Computed values

Calculations on an O atom (bonded to 2 In and 1 Zn; to 3 In and 1 Zn without the defect; 3.30 Å from the defect) at an O vacancy (charge 0; the missing O was bonded to 1 In and 3 Zn; nearest metals In at 1.5 Å, Zn at 1.9 Å, Zn at 2.2 Å, Zn at 2.9 Å and Zn at 3.3 Å) in amorphous indium zinc oxide with an atomic In:Zn ratio of 1:1 with r2SCAN meta-GGA (remark: such values missed their lab check; a learned potential made the glass; the sign means little, as η is near 1) yield a NQCC C_Q for ¹⁷O of -3.12 MHz and an electric field gradient asymmetry parameter of 0.91.
With HSE06 on r2SCAN geometries, we obtain for an O atom (bonded to 3 Ga; 2.43 Å from the defect) at an O vacancy holding two H (charge +2; as one H on metal and a hydroxyl; the missing O was bonded to 3 Ga; nearest metals Ga at 1.9 Å, Ga at 2.3 Å, Ga at 2.5 Å, Ga at 2.7 Å and Ga at 2.9 Å) in amorphous-phase Ga₂O₃ (remark: such values missed their lab check; a learned potential made the glass) a NQCC C_Q for ¹⁷O of 5.15 MHz.
With HSE06 on r2SCAN geometries, we obtain for an O atom (of a hydroxyl; neighbours Zn at 2.20 Å (which has 4 O), In at 2.24 Å (6 O), In at 2.26 Å (5 O); H at 0.968 Å; 0.97 Å from the defect) at interstitial H (charge -1; as a hydroxyl; nearest metals In at 2.6 Å, Zn at 2.6 Å, In at 2.7 Å, Ga at 2.8 Å and Ga at 3.0 Å) in a-InGaZnO (In:Ga:Zn = 3:2:1) (remark: such values missed their lab check; a learned potential made the glass; it may ionize in a larger cell; metals trap two of the electrons, and in HSE06 such forms are almost never as stable as charge +1) a NQCC C_Q for ¹⁷O of -7.02 MHz and an electric field gradient asymmetry parameter of 0.45.
Calculations on an O atom (bonded to 2 In and 1 Ga; 2.59 Å from the defect) at an O vacancy (charge 0; the missing O was bonded to 4 In; nearest metals In at 1.8 Å, In at 1.9 Å, In at 2.4 Å, In at 2.5 Å and Ga at 3.5 Å) in amorphous indium gallium oxide with an atomic In:Ga ratio of 2:1 with LAK on r2SCAN geometries (remark: such values missed their lab check; a learned potential made the glass) yield a NQCC C_Q for ¹⁷O of 5.66 MHz.
With LAK on r2SCAN geometries, we obtain for an O atom (bonded to 1 Ga and 3 Zn at 1.96 to 2.06 Å) in amorphous In-Ga-Zn oxide (In:Ga:Zn = 1:3:6) (defect-free, quenched sample 6) (remark: such values missed their lab check; a learned potential made the glass) a NQCC C_Q for ¹⁷O of 3.14 MHz.
With r2SCAN with semicore states, we obtain for an O atom (bonded to 1 Ga and 3 Zn at 1.79 to 2.38 Å) in amorphous gallium zinc oxide with an atomic Ga:Zn ratio of 5:1 (defect-free, quenched sample 6) (remark: such values missed their lab check; a learned potential made the glass) a NQCC C_Q for ¹⁷O of -3.75 MHz.
With LAK on r2SCAN geometries, we obtain for an O atom (bonded to 1 In and 2 Zn; 2.97 Å from the defect) at interstitial H (charge +1; as a hydroxyl; nearest metals Zn at 2.4 Å, In at 2.7 Å, In at 2.7 Å, Zn at 2.9 Å and Zn at 3.0 Å) in a-InGaZnO (In:Ga:Zn = 2:1:3) (remark: such values missed their lab check; a learned potential made the glass) a NQCC C_Q for ¹⁷O of 4.49 MHz.
Calculations on an O atom (bonded to 1 In, 1 Ga and 1 Zn; 2.64 Å from the defect) at an O vacancy holding one H (charge +1; as H on metal; the missing O was bonded to 1 In and 2 Ga; nearest metals Ga at 1.9 Å, In at 2.1 Å, Ga at 2.4 Å, Zn at 2.8 Å and In at 3.6 Å) in amorphous In-Ga-Zn oxide (In:Ga:Zn = 1:2:1) with LAK on r2SCAN geometries (remark: such values missed their lab check; a learned potential made the glass) yield a NQCC C_Q for ¹⁷O of 2.45 MHz.
Calculations on an O atom (bonded to 3 In at 2.06 to 2.14 Å) in amorphous indium zinc oxide with an atomic In:Zn ratio of 2:1 (defect-free, quenched sample 8) with LAK on r2SCAN geometries (remark: such values missed their lab check; a learned potential made the glass) yield a NQCC C_Q for ¹⁷O of 4.53 MHz.
With LAK on r2SCAN geometries, we obtain for an O atom (bonded to 3 Ga; 2.84 Å from the defect) at an O vacancy holding one H (charge +1; as H on metal; the missing O was bonded to 1 In and 2 Ga; nearest metals Ga at 1.9 Å, Ga at 2.1 Å, In at 2.2 Å, Ga at 3.6 Å and Ga at 3.6 Å) in amorphous indium gallium oxide with an atomic In:Ga ratio of 1:5 (remark: such values missed their lab check; a learned potential made the glass) a NQCC C_Q for ¹⁷O of 6.26 MHz.
Calculations on an O atom (bonded to 2 Ga and 1 Zn; 2.75 Å from the defect) at an O vacancy holding one H (charge +1; as H on metal; the missing O was bonded to 1 Ga and 2 Zn; nearest metals Ga at 1.7 Å, Zn at 2.0 Å, Zn at 2.1 Å, Ga at 3.0 Å and Zn at 3.4 Å) in amorphous gallium zinc oxide with an atomic Ga:Zn ratio of 1:2 with LAK on r2SCAN geometries (remark: such values missed their lab check; a learned potential made the glass) yield a NQCC C_Q for ¹⁷O of 4.59 MHz.
Calculations on an O atom (bonded to 1 Ga and 2 Zn at 1.80 to 1.96 Å) in amorphous In-Ga-Zn oxide (In:Ga:Zn = 5:1:6) (defect-free, quenched sample 7) with LAK on r2SCAN geometries (remark: such values missed their lab check; a learned potential made the glass) yield a NQCC C_Q for ¹⁷O of 2.34 MHz.
Calculations on an O atom (bonded to 2 In and 2 Zn; 3.27 Å from the defect) at interstitial H (charge -1; as a hydroxyl; nearest metals Zn at 2.3 Å, Zn at 2.4 Å, Zn at 2.5 Å, Zn at 2.5 Å and Zn at 2.5 Å) in amorphous indium zinc oxide with an atomic In:Zn ratio of 1:3 with r2SCAN meta-GGA (remark: such values missed their lab check; a learned potential made the glass; it may ionize in a larger cell; metals trap two of the electrons, and in HSE06 such forms are almost never as stable as charge +1) yield a NQCC C_Q for ¹⁷O of 2.21 MHz and an electric field gradient asymmetry parameter of 0.44.
Calculations on an O atom (bonded to 2 In, 1 Ga and 1 Zn; 3.94 Å from the defect) at an O vacancy with one H 2.2 Å away (charge -1; as H on metal; the missing O was bonded to 4 In; the metals nearest to the vacant site are In at 1.8 Å, In at 2.0 Å, In at 2.4 Å, In at 2.6 Å and In at 3.7 Å) in a-InGaZnO (In:Ga:Zn = 3:1:1) with r2SCAN meta-GGA (remark: such values missed their lab check; a learned potential made the glass; it may ionize in a larger cell; metals trap two of the electrons, and in HSE06 such forms are almost never as stable as charge +1) yield a NQCC C_Q for ¹⁷O of -2.60 MHz and an electric field gradient asymmetry parameter of 0.32.
With r2SCAN with semicore states, we obtain for an O atom (bonded to 3 Ga and 1 Zn at 1.89 to 2.26 Å) in amorphous In-Ga-Zn oxide (In:Ga:Zn = 1:4:1) (defect-free, quenched sample 8) (remark: such values missed their lab check; a learned potential made the glass; the sign means little, as η is near 1) a NQCC C_Q for ¹⁷O of 2.73 MHz.
With HSE06 on r2SCAN geometries, we obtain for an O atom (neighbours Ga at 1.94 Å (which has 5 O), In at 2.14 Å (6 O), Zn at 2.14 Å (4 O), In at 2.17 Å (6 O); 4.0 Å from the defect) at an O vacancy holding one H (charge +1; as H on metal; the missing O was bonded to 2 Ga and 1 Zn; nearest metals Ga at 1.7 Å, Ga at 1.7 Å, Zn at 2.6 Å, Ga at 3.5 Å and Zn at 3.5 Å) in amorphous In-Ga-Zn oxide (In:Ga:Zn = 2:3:1) (remark: such values missed their lab check; a learned potential made the glass; includes a lasting rearrangement of the glass) a NQCC C_Q for ¹⁷O of -1.93 MHz and an electric field gradient asymmetry parameter of 0.71.
Calculations on an O atom (bonded to 1 Ga and 2 Zn; 3.69 Å from the defect) at an O vacancy (charge +2; the missing O was bonded to 3 Ga; nearest metals Ga at 2.7 Å, Ga at 2.7 Å, Ga at 3.3 Å, Zn at 3.3 Å and Ga at 3.3 Å) in amorphous gallium zinc oxide with an atomic Ga:Zn ratio of 2:1 with r2SCAN meta-GGA (remark: such values missed their lab check; a learned potential made the glass) yield a NQCC C_Q for ¹⁷O of 4.92 MHz and an electric field gradient asymmetry parameter of 0.83.
Calculations on an O atom (bonded to 3 In and 1 Zn; 2.94 Å from the defect) at an O vacancy (charge +2; the missing O was bonded to 3 In and 2 Zn; nearest metals In at 2.3 Å, Zn at 2.5 Å, In at 2.5 Å, Zn at 2.5 Å and In at 2.6 Å) in a-InGaZnO (In:Ga:Zn = 4:1:1) with r2SCAN meta-GGA (remark: such values missed their lab check; a learned potential made the glass; includes a lasting rearrangement of the glass) yield a NQCC C_Q for ¹⁷O of -2.39 MHz and an electric field gradient asymmetry parameter of 0.20.
With LAK on r2SCAN geometries, we obtain for an O atom (bonded to 1 In and 2 Ga; 3.69 Å from the defect) at interstitial H (charge +1; as a hydroxyl; nearest metals In at 2.6 Å, In at 2.7 Å, Ga at 2.7 Å, In at 2.8 Å and In at 3.0 Å) in a-InGaZnO (In:Ga:Zn = 2:1:2) (remark: such values missed their lab check; a learned potential made the glass) a NQCC C_Q for ¹⁷O of 4.98 MHz.
With r2SCAN with semicore states, we obtain for an O atom (bonded to 2 In and 1 Ga at 1.83 to 2.36 Å) in amorphous indium gallium oxide with an atomic In:Ga ratio of 1:1 (defect-free, quenched sample 8) (remark: such values missed their lab check; a learned potential made the glass) a NQCC C_Q for ¹⁷O of 5.56 MHz.
With LAK on r2SCAN geometries, we obtain for an O atom (bonded to 1 In, 1 Ga and 1 Zn; to 2 In and 1 Ga without the defect; 2.22 Å from the defect) at an O vacancy with one H 4.6 Å away (charge +1; as H on metal; the missing O was bonded to 1 In and 3 Zn; the metals nearest to the vacant site are Zn at 1.9 Å, Zn at 2.3 Å, In at 2.6 Å, Zn at 2.9 Å and Ga at 3.2 Å) in amorphous InGaZnO₄ cooled from the melt at 270 K/ps (remark: such values missed their lab check; a learned potential made the glass; includes a lasting rearrangement of the glass) a NQCC C_Q for ¹⁷O of 3.60 MHz.
With LAK on r2SCAN geometries, we obtain for an O atom (neighbours Zn at 1.90 Å (which has 4 O), Ga at 1.91 Å (5 O), In at 2.16 Å (5 O); 2.44 Å from the defect) at interstitial H (charge -1; as H on metal; nearest metals In at 1.9 Å, Ga at 1.9 Å, Zn at 2.0 Å, Ga at 3.1 Å and Ga at 3.3 Å) in a-InGaZnO (In:Ga:Zn = 1:3:2) (remark: such values missed their lab check; a learned potential made the glass; usually not the lowest form at this charge) a NQCC C_Q for ¹⁷O of 3.78 MHz and an electric field gradient asymmetry parameter of 0.32.
With LAK on r2SCAN geometries, we obtain for an O atom (bonded to 2 In and 1 Ga; 2.90 Å from the defect) at an O vacancy (charge +2; the missing O was bonded to 3 In; nearest metals In at 2.5 Å, In at 2.6 Å, In at 2.9 Å, Ga at 3.1 Å and In at 3.2 Å) in amorphous indium gallium oxide with an atomic In:Ga ratio of 3:1 (remark: such values missed their lab check; a learned potential made the glass; includes a lasting rearrangement of the glass) a NQCC C_Q for ¹⁷O of 3.68 MHz.
Calculations on an O atom (bonded to 2 In and 2 Zn; to 1 In and 3 Zn without the defect; 3.72 Å from the defect) at interstitial H (charge +1; as a hydroxyl; nearest metals Zn at 2.3 Å, In at 2.7 Å, Zn at 2.8 Å, In at 2.9 Å and Zn at 3.0 Å) in amorphous indium zinc oxide with an atomic In:Zn ratio of 1:2 with r2SCAN meta-GGA (remark: such values missed their lab check; a learned potential made the glass; includes a lasting rearrangement of the glass) yield a NQCC C_Q for ¹⁷O of 3.99 MHz and an electric field gradient asymmetry parameter of 0.73.
With r2SCAN meta-GGA, we obtain for an O atom (bonded to 3 In; 3.21 Å from the defect) at an O vacancy holding one H (charge +1; as H on metal; the missing O was bonded to 4 In; nearest metals In at 2.1 Å, In at 2.1 Å, In at 2.4 Å, In at 2.5 Å and In at 3.5 Å) in amorphous In2O3 (remark: such values missed their lab check; a learned potential made the glass) a NQCC C_Q for ¹⁷O of 5.81 MHz and an electric field gradient asymmetry parameter of 0.32.
Calculations on an O atom (bonded to 2 In and 1 Ga; 3.34 Å from the defect) at an O vacancy (charge +2; the missing O was bonded to 2 In and 1 Zn; nearest metals In at 2.4 Å, Zn at 2.5 Å, In at 2.6 Å, In at 3.3 Å and In at 3.6 Å) in a-InGaZnO (In:Ga:Zn = 10:1:1) with HSE06 on r2SCAN geometries (remark: such values missed their lab check; a learned potential made the glass; the structure isn't a minimum in HSE06; includes a lasting rearrangement of the glass) yield a NQCC C_Q for ¹⁷O of 5.01 MHz.
With HSE06 on r2SCAN geometries, we obtain for an O atom (bonded to 3 Ga; 3.54 Å from the defect) at an O vacancy (charge +2; the missing O was bonded to 3 Ga; nearest metals Ga at 1.9 Å, Ga at 2.1 Å, Ga at 2.4 Å, Ga at 3.1 Å and In at 3.3 Å) in amorphous indium gallium oxide with an atomic In:Ga ratio of 1:2 (remark: such values missed their lab check; a learned potential made the glass) a NQCC C_Q for ¹⁷O of 4.34 MHz.
With HSE06 on r2SCAN geometries, we obtain for an O atom (bonded to 1 Ga and 3 Zn; 3.59 Å from the defect) at interstitial H (charge -1; as a hydroxyl; nearest metals Zn at 2.4 Å, Ga at 2.4 Å, Zn at 2.5 Å, Zn at 2.7 Å and Zn at 2.7 Å) in amorphous gallium zinc oxide with an atomic Ga:Zn ratio of 1:5 (remark: such values missed their lab check; a learned potential made the glass; metals trap two of the electrons, and in HSE06 such forms are almost never as stable as charge +1; includes a lasting rearrangement of the glass) a NQCC C_Q for ¹⁷O of -3.96 MHz.
Calculations on an O atom (bonded to 2 In and 1 Zn; 3.52 Å from the defect) at an O vacancy (charge +2; the missing O was bonded to 3 In and 1 Zn; nearest metals Zn at 1.3 Å, In at 2.3 Å, In at 2.4 Å, In at 2.9 Å and Zn at 3.2 Å) in amorphous indium zinc oxide with an atomic In:Zn ratio of 5:1 with HSE06 on r2SCAN geometries (remark: such values missed their lab check; a learned potential made the glass; includes a lasting rearrangement of the glass) yield a NQCC C_Q for ¹⁷O of -4.69 MHz.
With LAK on r2SCAN geometries, we obtain for an O atom (bonded to 1 In and 2 Zn at 1.93 to 2.02 Å) in amorphous indium zinc oxide with an atomic In:Zn ratio of 1:5 (defect-free, quenched sample 3) (remark: such values missed their lab check; a learned potential made the glass) a NQCC C_Q for ¹⁷O of 3.89 MHz.
Calculations on an O atom (bonded to 1 Ga and 2 Zn; 2.72 Å from the defect) at interstitial H (charge +1; as a hydroxyl; nearest metals Zn at 2.5 Å, Ga at 2.5 Å, Zn at 2.5 Å, Zn at 2.6 Å and Ga at 2.8 Å) in amorphous Ga-Zn oxide (Ga:Zn = 1:1) with LAK on r2SCAN geometries (remark: such values missed their lab check; a learned potential made the glass; includes a lasting rearrangement of the glass) yield a NQCC C_Q for ¹⁷O of 5.11 MHz.